Calculated properties

- metal-insulator-metal stack (amorphous SiO₂, Ru(0001) electrodes, O excess of 1.1 atoms/nm²), O atom (bonded to 1 Si at 1.60 Å and 1 Ti at 1.85 Å with an angle of 140°; bonded to the added Ti; 3.4 Å into the amorphous SiO2 from the electrode's outer plane) at Ti on Si's site (2.6 Å into the amorphous SiO2 from the electrode's outer plane) in a stack: LAK ΔSCF on r2SCAN geometries (remark: atoms' shifts narrowly missed their lab check; one small model of the interface; the shift's zero is unsure by a few tenths of an eV) core-level O 1s binding-energy shift (relative to the mean line 3 to 5.5 Å from the metal in the amorphous SiO2 without the defect) -1.48 eV
- Al₀.₂₅Ga₀.₇₅N(0001) with an overlayer of Al₂O₃, O atom (bonded to 4 Al at 1.89 to 2.03 Å; 2.3 Å from the defect's centre; 3.1 Å into the amorphous Al2O3 from the interface at the N face (000-1) of Al0.25Ga0.75N) at an O vacancy (charge +2; 1.7 Å into the amorphous Al2O3 from the interface at the N face (000-1) of Al0.25Ga0.75N) in a stack: HSE06 ΔSCF (remark: atoms' shifts narrowly missed their lab check; one small model of the interface; the glass has partly ordered; includes a wider rearrangement of the stack) core-level O 1s binding-energy shift (relative to the same atom without the defect) 1.85 eV
- In-Ga-Zn oxide (amorphous, 4:1:1 metal atomic ratio), O atom (neighbours Zn at 1.97 Å (which has 5 O), Ga at 1.97 Å (4 O), In at 2.19 Å (3 O), In at 2.22 Å (6 O); 3.6 Å from the defect) at an O vacancy (charge 0; the missing O was bonded to 3 In; nearest metals In at 1.5 Å, In at 2.3 Å, In at 2.8 Å, In at 3.8 Å and In at 3.9 Å): r2SCAN ΔSCF (remark: not checked against measurements; a learned potential made the glass; includes a lasting rearrangement of the glass) core-level O 1s binding-energy shift (relative to its element's mean in the defect-free film) 0.00 eV
- a-InZnO (In:Zn = 2:1), O atom (neighbours In at 2.08 Å (which has 5 O), In at 2.09 Å (5 O), In at 2.13 Å (5 O); 2.63 Å from the defect) at an O vacancy holding one H (charge +1; as H on metal; the missing O was bonded to 3 In and 1 Zn; nearest metals In at 2.1 Å, In at 2.2 Å, In at 2.5 Å, Zn at 2.7 Å and In at 3.6 Å): HSE06 ΔSCF on r2SCAN geometries (remark: not checked against measurements; a learned potential made the glass; includes a lasting rearrangement of the glass; without the cell's charged background, about 0.2 eV higher per unit of positive charge) core-level O 1s binding-energy shift (relative to its element's mean in the defect-free film) -0.07 eV
- a-InZnO (In:Zn = 1:2), O atom (of a hydroxyl; neighbours Zn at 2.04 Å (which has 4 O), In at 2.16 Å (6 O), Zn at 2.20 Å (5 O); H at 0.974 Å; 0.97 Å from the defect) at interstitial H (charge +1; as a hydroxyl; nearest metals Zn at 2.4 Å, Zn at 2.5 Å, Zn at 2.5 Å, In at 2.6 Å and Zn at 2.6 Å): r2SCAN ΔSCF (remark: a learned potential made the glass; without the cell's charged background, about 0.2 eV higher per unit of positive charge) core-level O 1s binding-energy shift (relative to its element's mean in the defect-free film) 2.05 eV
- In-Ga-Zn oxide (amorphous, 2:1:2 metal atomic ratio), O atom (of a hydroxyl; neighbours Ga at 1.98 Å (which has 4 O), In at 2.24 Å (5 O), In at 2.31 Å (6 O); H at 1.031 Å; 1.03 Å from the defect) at interstitial H (charge +1; as a hydroxyl; nearest metals In at 2.6 Å, In at 2.7 Å, Ga at 2.7 Å, In at 2.8 Å and In at 3.0 Å): LAK ΔSCF on r2SCAN geometries (remark: a learned potential made the glass; without the cell's charged background, about 0.2 eV higher per unit of positive charge) core-level O 1s binding-energy shift (relative to its element's mean in the defect-free film) 1.36 eV
- Hf0.5Zr0.5O2/SiO2 on Si(001), O atom (bonded to 2 Hf at 1.97 to 2.31 Å and 1 Zr at 2.16 Å; 3.5 Å from the defect's centre; 2.3 Å into the amorphous Hf0.5Zr0.5O2 from the SiO2/Hf0.5Zr0.5O2 interface nearest the channel's lower face) at interstitial H (charge -1; 4.4 Å into the amorphous Hf0.5Zr0.5O2 from the SiO2/Hf0.5Zr0.5O2 interface nearest the channel's lower face) in a stack: PBEsol ΔSCF on HSE06 geometries (remark: atoms' shifts narrowly missed their lab check; one small model of the interface; includes a wider rearrangement of the stack; without the defect, a final state kept from drawing electrons into an empty level; not converged with the cell's size) core-level O 1s binding-energy shift (relative to the same atom without the defect) -0.23 eV, initial-state part of the O 1s shift (relative to the same atom without the defect) -0.24 eV
- amorphous Al2O3 on β-Ga2O3(-201), O atom (bonded to 1 H at 0.97 Å and 3 Ga at 2.04 to 2.17 Å; bonded to the added H; 0.7 Å into the β-Ga2O3 from the interface) at interstitial H (charge +1; 0.1 Å into the amorphous Al2O3 from the interface) in a stack: PBEsol ΔSCF on HSE06 geometries (remark: atoms' shifts narrowly missed their lab check; one small model of the interface; the glass has partly ordered) core-level O 1s binding-energy shift (relative to the same atom without the defect) 2.40 eV, initial-state part of the O 1s shift (relative to the same atom without the defect) 2.00 eV, final-state (screening) part of the O 1s shift (relative to the same atom without the defect) 0.40 eV
- orthorhombic Hf0.5Zr0.5O2(100) on amorphous SiO2, O atom (bonded to 3 Si at 1.75 to 1.87 Å; 1.7 Å from the defect's centre; 4.4 Å into the amorphous SiO2 from the interface) at an O vacancy (charge +2; 5.7 Å into the amorphous SiO2 from the interface) in a stack: PBEsol ΔSCF on HSE06 geometries (remark: atoms' shifts narrowly missed their lab check; one small model of the interface; the alloy is an ordered stand-in; includes a wider rearrangement of the stack; includes this model's interface dipole) core-level O 1s binding-energy shift (relative to the mean line inside the orthorhombic Hf0.5Zr0.5O2 without the defect) 4.20 eV, initial-state part of the O 1s shift (relative to the mean line inside the orthorhombic Hf0.5Zr0.5O2 without the defect) 2.98 eV, final-state (screening) part of the O 1s shift (relative to the mean line inside the orthorhombic Hf0.5Zr0.5O2 without the defect) 1.22 eV
- SiO₂/Si(110), O atom (bonded to 2 Si at 1.61 to 1.65 Å with an angle of 153°; 3.2 Å from the defect's centre; 0.4 Å into the amorphous SiO2 from the interface) at interstitial O (charge 0; 0.3 Å into the Si from the interface) in a stack: r2SCAN ΔSCF on HSE06 geometries (remark: atoms' shifts narrowly missed their lab check; one small model of the interface) core-level O 1s binding-energy shift (relative to the same atom without the defect) -0.01 eV
- m-HfO₂, Ca-for-Hf substitution neighboring a Si-for-Hf substitution, charge -2, atom: O with 1 Si at 1.62 Å, 1 Hf at 2.01 Å and 1 Ca at 2.30 Å, 1.6 Å from the defect: HSE06 ΔSCF on r2SCAN geometries (remark: such values missed their lab check) core-level O 1s binding-energy shift (relative to the same site in the perfect crystal) 0.17 eV, core-level O 1s binding-energy shift (relative to the mean over O's sites in the perfect crystal) -0.09 eV
- clean monoclinic ZrO₂(1̄11) surface, O atom (in C3H5O2; bonded to C, and to Zr of the surface; one of 2 alike) of reacted EtCOOH (split into C3H5O2 (on Zr) and H (on O)), coverage 0.75 per nm²: r2SCAN ΔSCF on r2SCAN+rVV10 geometries (remark: not checked against measurements; other products may be lower) core-level O 1s binding-energy shift (relative to O bonded to C in gaseous EtCOOH) -1.14 eV, initial-state part of the O 1s shift (relative to O bonded to C in gaseous EtCOOH) 0.73 eV, final-state (screening) part of the O 1s shift (relative to O bonded to C in gaseous EtCOOH) -1.87 eV
- amorphous InGaZnO4 with 6.9 OH per nm², O atom (in ClHInO; bonded to H and In, and to Ga of the surface; donating an H bond to O) of the adsorbed product of the step O-InCl2* + H2O → O-InCl(OH)* + HCl (earlier: InCl3 monomer binds at O-H and loses Cl as HCl), coverage 0.86 per nm²: PBEsol ΔSCF on r2SCAN+rVV10 geometries (remark: not checked against measurements; one small patch, and a learned potential made the glass; the surface is metastable, as it has a lower form; the product may have lower forms) core-level O 1s binding-energy shift (relative to O bonded to 2 H in gaseous H2O) -4.08 eV
- In-Ga-Zn oxide (amorphous, 5:1:6 metal atomic ratio), O atom (of a hydroxyl; neighbours In at 2.18 Å (which has 5 O), In at 2.26 Å (6 O), In at 2.26 Å (6 O); H at 1.032 Å; 1.03 Å from the defect) at interstitial H (charge +1; as a hydroxyl; nearest metals In at 2.4 Å, Zn at 2.5 Å, In at 2.6 Å, In at 2.7 Å and In at 3.0 Å): r2SCAN ΔSCF (remark: a learned potential made the glass; without the cell's charged background, about 0.2 eV higher per unit of positive charge) core-level O 1s binding-energy shift (relative to its element's mean in the defect-free film) 0.79 eV
- a-InZnO (In:Zn = 1:5), O atom (of a hydroxyl; neighbours Zn at 1.99 Å (which has 5 O), Zn at 2.03 Å (4 O), In at 2.57 Å (4 O); H at 0.994 Å; 0.99 Å from the defect) at interstitial H (charge -1; as a hydroxyl; nearest metals Zn at 2.4 Å, Zn at 2.4 Å, Zn at 2.7 Å, Zn at 2.7 Å and Zn at 3.0 Å): LAK ΔSCF on r2SCAN geometries (remark: a learned potential made the glass; it may ionize in a larger cell; metals trap two of the electrons, and in HSE06 such forms are almost never as stable as charge +1; includes a lasting rearrangement of the glass; without the cell's charged background, about 0.2 eV higher per unit of positive charge) core-level O 1s binding-energy shift (relative to its element's mean in the defect-free film) 0.81 eV
- hydroxylated (0001) slab of hexagonal La₂O₃ (OH coverage: 10.0 nm⁻²), surface O atom (bonded to 3 La, and to Ti of the adsorbate; 1.0 Å below the adsorbate-free surface's top heavy atom) beside the adsorbed product of the step O-H* + TiCl4 → O-TiCl3* + HCl, coverage 0.83 per nm²: PBEsol ΔSCF on r2SCAN+rVV10 geometries (remark: its lab check passed, but had no case like this; one of several forms of this termination; the surface is metastable, as it has a lower form; the substrate's O line converged slowly; the product may have lower forms; a little less sure, as it converged slowly) core-level O 1s binding-energy shift (relative to the substrate's own line) 1.32 eV
- amorphous Ga-Zn oxide (Ga:Zn = 1:5), O atom (neighbours Zn at 1.97 Å (which has 3 O), Zn at 1.98 Å (4 O), Zn at 1.98 Å (3 O), Zn at 1.98 Å (4 O); 2.65 Å from the defect) at an O vacancy (charge 0; the missing O was bonded to 4 Zn; nearest metals Zn at 1.5 Å, Zn at 1.8 Å, Zn at 1.9 Å, Zn at 2.5 Å and Zn at 3.3 Å): r2SCAN ΔSCF (remark: not checked against measurements; a learned potential made the glass) core-level O 1s binding-energy shift (relative to its element's mean in the defect-free film) -0.15 eV
- model 2 of an amorphous SiO₂ film on amorphous InGaZnO₄, O atom (bonded to 1 Si at 1.58 Å and 1 In at 2.05 Å with an angle of 130°; 2.7 Å from the defect's centre; 1.7 Å into the amorphous SiO2 from the interface) at an O vacancy with added 2 F (charge 0; at the interface) in a stack: HSE06 ΔSCF (remark: atoms' shifts narrowly missed their lab check; one small model of the interface) core-level O 1s binding-energy shift (relative to the same atom without the defect) -0.18 eV
- a-InGaO (In:Ga = 1:5), O atom (neighbours Ga at 1.90 Å (which has 4 O), Ga at 1.91 Å (4 O), In at 2.12 Å (5 O); 2.14 Å from the defect) at an O vacancy holding one H (charge +1; as H on metal; the missing O was bonded to 1 In and 2 Ga; nearest metals Ga at 1.7 Å, Ga at 1.8 Å, In at 2.6 Å, Ga at 3.3 Å and In at 3.7 Å): LAK ΔSCF on r2SCAN geometries (remark: not checked against measurements; a learned potential made the glass; without the cell's charged background, about 0.2 eV higher per unit of positive charge) core-level O 1s binding-energy shift (relative to its element's mean in the defect-free film) 0.28 eV
- a-Al₂O₃-coated a-InGaZnO₄, O atom (bonded to 3 Al at 1.80 to 1.98 Å; 4.7 Å from the defect's centre; 1.2 Å into the amorphous Al2O3 from the interface) at an O vacancy (charge +2; 2.0 Å into the amorphous Al2O3 from the interface) in a stack: PBEsol ΔSCF on HSE06 geometries (remark: atoms' shifts narrowly missed their lab check; one small model of the interface; includes a wider rearrangement of the stack; not converged with the cell's size) core-level O 1s binding-energy shift (relative to the mean line inside the amorphous Al2O3 without the defect) 0.64 eV, initial-state part of the O 1s shift (relative to the mean line inside the amorphous Al2O3 without the defect) 0.83 eV
- a-InGaO (In:Ga = 3:1), O atom (of a hydroxyl; neighbours Ga at 2.08 Å (which has 6 O), In at 2.14 Å (5 O), Ga at 2.16 Å (5 O); H at 0.992 Å; 0.99 Å from the defect) at interstitial H (charge +1; as a hydroxyl; nearest metals In at 2.6 Å, Ga at 2.6 Å, Ga at 2.7 Å, In at 2.9 Å and In at 2.9 Å): HSE06 ΔSCF on r2SCAN geometries (remark: a learned potential made the glass; without the cell's charged background, about 0.2 eV higher per unit of positive charge) core-level O 1s binding-energy shift (relative to its element's mean in the defect-free film) 1.68 eV
- silanol-terminated SiO₂ (α-cristobalite, (101) face) with 4.9 single ≡Si–OH sites per nm², O atom (in CH3O3S; bonded to S; accepting 2 H bonds from O) of the adsorbed product of the step OH* + MeSO3H → O3SMe* + H2O, coverage 0.61 per nm²: r2SCAN ΔSCF on r2SCAN+rVV10 geometries (remark: not checked against measurements; the product may have lower forms) core-level O 1s binding-energy shift (relative to O bonded to S in gaseous MeSO3H) -0.05 eV
- In-Ga-Zn oxide (amorphous, 1:1:2 metal atomic ratio), O atom (neighbours Ga at 1.85 Å (which has 4 O), Ga at 1.92 Å (4 O), In at 2.10 Å (6 O); 2.37 Å from the defect) at interstitial H (charge -1; as H on metal; nearest metals Ga at 1.7 Å, Zn at 1.8 Å, Zn at 2.3 Å, Ga at 2.4 Å and Ga at 3.5 Å): LAK ΔSCF on r2SCAN geometries (remark: not checked against measurements; a learned potential made the glass; usually not the lowest form at this charge; without the cell's charged background, about 0.2 eV higher per unit of positive charge) core-level O 1s binding-energy shift (relative to its element's mean in the defect-free film) -0.14 eV
- α-Al₂O₃, Hf-for-Al substitution neighboring a Zr-for-Al substitution, charge 0, atom: O with 2 Al at 1.83 to 1.84 Å, 1 Hf at 2.15 Å and 1 Zr at 2.19 Å, 2.1 Å from the defect: r2SCAN ΔSCF (remark: such values missed their lab check) core-level O 1s binding-energy shift (relative to the perfect crystal) -0.40 eV, initial-state part of the O 1s shift (relative to the perfect crystal) -0.03 eV, final-state (screening) part of the O 1s shift (relative to the perfect crystal) -0.37 eV